At the LDA level, wurtzite GaN co-doped with Zn (16.7% of cation sites) and Hf (16.7% of cation sites) ((0001) film, 0% epitaxial strain, one Ga32Zn8Hf8N48 SQS supercell) (remark: not checked against measurements) shows a unit-cell parameter a of 3.230 angstrom and a cell parameter c of 5.172 angstrom.
At the ωB97M-V/SMD//B3LYP-D4 level, the aqueous-phase reaction of HF2⁻ with GeH2(OH)-GeH3 (Ge cluster model) that breaks the Ge-Ge bond (direct reaction in 1 M etchant without forming an adduct, 3 extra explicit solvent waters) (remark: this method missed its lab check) shows a ΔG(separated reactants → reactant complex) at 25 °C of 22.6 kJ mol⁻¹, an intermediate free energy referenced to the free reactants (bond broken, entering group bonded to the centre, 25 °C) of 116.5 kJ mol⁻¹, a relative Gibbs energy of TS2 (hydrogen transfer, 25 °C, separated reactants as zero) of 122.3 kJ mol⁻¹ and a Gibbs free energy of the product complex relative to the separated reactants at 25 °C of -1.2 kJ mol⁻¹.
At the PBE0-D3(BJ)/SMD//B3LYP-D4 with no outer waters level, the aqueous conversion of [In(HP2O7)(OH)(H2O)3]⁻ (octahedral, singlet, ligand bound by 2 phosphoryl O, protonated at phosphoryl O) to [In(HP2O7)(OH)(H2O)2]⁻ (trigonal bipyramidal, singlet, ligand bound by 2 phosphoryl O, protonated at phosphoryl O) (balanced by liquid water; ligand, in any protonation state: pyrophosphate) (remark: not checked against measurements) shows a ΔG° at 25 °C of 12.3 kJ mol⁻¹.
At the r2SCAN+rVV10 level, the reaction Si-O + H2O → Si-OH + H-O of one molecule with one Si-O bond in amorphous Zn2SiO4 (at one 1.66 Å bond picked as typical, with the attacked Si bonded to 4 O, and the leaving O to 2 Si and 1 Zn at angles of 120° and 121° to the bond) (remark: barely checked against measurements; a learned potential made the glass; other bonds change too; probably about 0.2 eV too low, to judge by coupled cluster on molecules; the search is unsure in glasses with a metal; the highest of 2 saddles; includes a lasting rearrangement of the glass) shows an E_TS (vs. free gas + empty glass) of 1.41 eV.